formula	symmetry	case	method	computed band gap [eV]
Zr4NbGa3	I4/mcm	-	r²SCAN+SOC	0.00
FeCoGa(100) slab	I4mm, no. 107	7.1 Å thick film	r2SCAN	0.00